Calculated properties

formula & symmetry & theory & B_0 [GPa] \\
\hline
orthorhombic K1 N1 O1 Ti1 & Pbca, no. 61 & r²SCAN & 59 \\
AcSnGe & Cmcm & r²SCAN & 59 \\